Calculated properties

* elementary step BBB* → B2* + B* on the Ni-terminated (100) surface of δ-Ni₂Si (axes b < a < c): harmonic transition-state theory on rev-vdW-DF2 (remark: this method missed its lab check on barriers; the saddle has no imaginary mode on a rigid slab; the surface itself rearranges) log10 of the forward rate constant in s⁻¹ at 200 °C 5.9, log10 of the forward rate constant in s⁻¹ at 300 °C 7.1, log10 of the forward rate constant in s⁻¹ at 400 °C 8.0, log10(k_rev/s⁻¹) at 300 °C, per site at unit coverages 12.0
* the reaction CH2NCH2* → CH2NCH* + H* on Ni/Si-terminated NiSi(111): harmonic transition-state theory on rev-vdW-DF2 (remark: this method missed its lab check on barriers) log10 of the forward rate constant in s⁻¹ at 200 °C 2.0, log10 of the forward rate constant in s⁻¹ at 300 °C 3.9, log10 of the forward rate constant in s⁻¹ at 400 °C 5.4, log10(k_rev/s⁻¹) at 300 °C, per site at unit coverages 4.1
* the reaction Ru(acac)* → Ru* + acac* on Ru(0001), acac: acetylacetonate: harmonic transition-state theory on r2SCAN+rVV10//rev-vdW-DF2 (remark: the same calculation in rev-vdW-DF2 missed its lab check on barriers) log10 of the forward rate constant in s⁻¹ at 200 °C 7.4, log10 of the forward rate constant in s⁻¹ at 300 °C 8.2, log10 of the forward rate constant in s⁻¹ at 400 °C 8.8, log10(k_rev/s⁻¹) at 300 °C, per site at unit coverages 7.3
* acac ligand loss from AlH(acac)* to give AlH* and acac* on RhAl(110) with Al/Rh termination, acac: acetylacetonate: harmonic transition-state theory on optB88-vdW//rev-vdW-DF2 (remark: the same calculation in rev-vdW-DF2 missed its lab check on barriers; the saddle has no imaginary mode on a rigid slab; DFT didn't follow the whole path) log10 of the forward rate constant in s⁻¹ at 200 °C -9.2, log10 of the forward rate constant in s⁻¹ at 300 °C -5.7, log10 of the forward rate constant in s⁻¹ at 400 °C -3.2, log10(k_rev/s⁻¹) at 300 °C, per site at unit coverages 8.3
* reaction Mo(CH2CHCH2)Cp(CO)2* → MoCp(CO)2* + CH2CHCH2* on Mo(111): harmonic transition-state theory on r2SCAN+rVV10//rev-vdW-DF2 (remark: the same calculation in rev-vdW-DF2 missed its lab check on barriers) log10 of the forward rate constant in s⁻¹ at 200 °C 9.4, log10 of the forward rate constant in s⁻¹ at 300 °C 10.3, log10 of the forward rate constant in s⁻¹ at 400 °C 11.0, log10(k_rev/s⁻¹) at 300 °C, per site at unit coverages -5.3, reactive sticking coefficient at 300 °C (log10) 0.0
* Mo(NH₂)F* → Mo(NH)F* + H* on the Mo/N-terminated β-Mo₂N(001) surface: harmonic transition-state theory on r2SCAN+rVV10//rev-vdW-DF2 (remark: the same calculation in rev-vdW-DF2 missed its lab check on barriers; the program warned about an electronic state) log10 of the forward rate constant in s⁻¹ at 200 °C 3.0, log10 of the forward rate constant in s⁻¹ at 300 °C 4.8, log10 of the forward rate constant in s⁻¹ at 400 °C 6.1, log10(k_rev/s⁻¹) at 300 °C, per site at unit coverages 1.1
* OH* → H* + O* on O-precovered Rh(111) (9.9 O atoms/nm²), lateral cell area: 1.01 nm²: harmonic transition-state theory on rev-vdW-DF2 (remark: this method missed its lab check on clean surfaces' barriers; the layer rearranges into a higher form than its reference, and a lower one may exist; the search may have missed a lower arrangement of the layer) log10 of the forward rate constant in s⁻¹ at 200 °C 0.4, log10 of the forward rate constant in s⁻¹ at 300 °C 2.6, log10 of the forward rate constant in s⁻¹ at 400 °C 4.2
* the reaction C2H5* → CH3* + CH2* on Si-terminated Mo5Si3(110): harmonic transition-state theory on rev-vdW-DF2 (remark: this method missed its lab check on barriers) log10 of the forward rate constant in s⁻¹ at 200 °C -9.3, log10 of the forward rate constant in s⁻¹ at 300 °C -5.4, log10 of the forward rate constant in s⁻¹ at 400 °C -2.7, log10(k_rev/s⁻¹) at 300 °C, per site at unit coverages -5.8
* breakdown of CF₃C(O)₂CHC(CF₃)O already adsorbed on copper (111) into CHC(CF₃)O* and CF₃C(O)O*: harmonic transition-state theory on rev-vdW-DF2 (remark: this method missed its lab check on barriers) log10 of the forward rate constant in s⁻¹ at 200 °C 6.6, log10 of the forward rate constant in s⁻¹ at 300 °C 7.8, log10 of the forward rate constant in s⁻¹ at 400 °C 8.6, log10(k_rev/s⁻¹) at 300 °C, per site at unit coverages 2.4
* dissociation of adsorbed Nb(CH₃)₂Cl₂ into adsorbed Nb(CH₃)Cl₂ and CH₃ on the Si-terminated NbSi₂(101̄2) surface: harmonic transition-state theory on optB88-vdW//rev-vdW-DF2 (remark: the same calculation in rev-vdW-DF2 missed its lab check on barriers; the surface itself rearranges; only an estimate, as no saddle converged) log10 of the forward rate constant in s⁻¹ at 200 °C 12.7, log10 of the forward rate constant in s⁻¹ at 300 °C 12.7, log10 of the forward rate constant in s⁻¹ at 400 °C 12.7, log10(k_rev/s⁻¹) at 300 °C, per site at unit coverages 3.4
* the reaction Mo((CH3)3CN)* → Mo* + (CH3)3CN* on Si-terminated hexagonal MoSi2(10-11): harmonic transition-state theory on r2SCAN+rVV10//rev-vdW-DF2 (remark: the same calculation in rev-vdW-DF2 missed its lab check on barriers; the saddle has no imaginary mode on a rigid slab; the barrier may be too low, as DFT didn't follow the whole path) log10 of the forward rate constant in s⁻¹ at 200 °C -0.4, log10 of the forward rate constant in s⁻¹ at 300 °C 1.9, log10 of the forward rate constant in s⁻¹ at 400 °C 3.5, log10(k_rev/s⁻¹) at 300 °C, per site at unit coverages 9.9
* reaction Ti(N(CH3)2)2* → Ti(N(CH3)2)* + N(CH3)2* on Si-terminated C54-TiSi2(111): harmonic transition-state theory on r2SCAN+rVV10//rev-vdW-DF2 (remark: the same calculation in rev-vdW-DF2 missed its lab check on barriers) log10 of the forward rate constant in s⁻¹ at 200 °C 11.4, log10 of the forward rate constant in s⁻¹ at 300 °C 11.8, log10 of the forward rate constant in s⁻¹ at 400 °C 12.1, log10(k_rev/s⁻¹) at 300 °C, per site at unit coverages 9.8
* the reaction Al(C2H5)Cl* → Al(C2H5)* + Cl* on Al/Ir-terminated IrAl(110): harmonic transition-state theory on rev-vdW-DF2 (remark: this method missed its lab check on barriers) log10 of the forward rate constant in s⁻¹ at 200 °C 10.6, log10 of the forward rate constant in s⁻¹ at 300 °C 11.0, log10 of the forward rate constant in s⁻¹ at 400 °C 11.3, log10(k_rev/s⁻¹) at 300 °C, per site at unit coverages 11.7
* the reaction cyclo[C(CH2CH3)(SiI)CHCHCHCH]* → (EtCp)* + SiI* on Si-terminated CoSi2(111): harmonic transition-state theory on rev-vdW-DF2 (remark: this method missed its lab check on barriers) log10 of the forward rate constant in s⁻¹ at 200 °C 5.2, log10 of the forward rate constant in s⁻¹ at 300 °C 6.9, log10 of the forward rate constant in s⁻¹ at 400 °C 8.0, log10(k_rev/s⁻¹) at 300 °C, per site at unit coverages 4.1
* the reaction CO* → C* + O* on Si-terminated IrSi(011) (axes b < a < c): harmonic transition-state theory on RPBE//rev-vdW-DF2 log10 of the forward rate constant in s⁻¹ at 200 °C -13.2, log10 of the forward rate constant in s⁻¹ at 300 °C -8.7, log10 of the forward rate constant in s⁻¹ at 400 °C -5.5, log10(k_rev/s⁻¹) at 300 °C, per site at unit coverages 8.5, reactive sticking coefficient at 300 °C (log10) -16.1
* reaction Al(CH3)2(Cp)* → Al(CH3)(Cp)* + CH3* on Al-terminated θ-CuAl2(001): harmonic transition-state theory on optB88-vdW//rev-vdW-DF2 (remark: the same calculation in rev-vdW-DF2 missed its lab check on barriers) log10 of the forward rate constant in s⁻¹ at 200 °C 12.6, log10 of the forward rate constant in s⁻¹ at 300 °C 12.7, log10 of the forward rate constant in s⁻¹ at 400 °C 12.8, reactive sticking coefficient at 300 °C (log10) 0.0